Calculated properties

hydroxylated monoclinic HfO2(-111) surface (2.3 terminal OH/nm², 2.3 bridging OH/nm²), surface Hf atom (bonded to 6 O, and to O of the adsorbate; 1.8 Å below the adsorbate-free surface's top heavy atom; one of 2 alike) beside the adsorbed product of the step OH* + CF3COOH → O2CCF3* + H2O, at a coverage of 0.76/nm² / r²SCAN ΔSCF on r²SCAN+rVV10 geometries (remark: its lab check passed, but had no case like this; the product may have lower forms; less sure for a transition metal in a compound) / binding energy offset of the hafnium 4f7/2 photoemission peak from the substrate's own peak 0.12 eV / initial-state contribution to the Hf 4f7/2 core-level shift relative to the substrate peak 0.04 eV / core-hole screening contribution to the Hf 4f7/2 BE shift relative to the substrate signal 0.08 eV
α-cristobalite SiO2(101) surface with 4.9 single silanol groups per nm², Hf atom (in C6H18HfN3; bonded to 3 N, and to 2 O of the surface) of the adsorbed product of the step O-Hf(NEtMe)3* + NH3 → O-Hf(NH2)(NEtMe)2* + HNEtMe (earlier: Hf(NEtMe)4 binds at O-H and loses NEtMe as HNEtMe), at a coverage of 0.61/nm² / PBEsol ΔSCF on r²SCAN+rVV10 geometries (remark: not checked against measurements; the product may have lower forms; less sure for a transition metal in a compound) / Hf 4f7/2 BE shift (ref. Hf bound to 4 N in gaseous TEMAH) 0.87 eV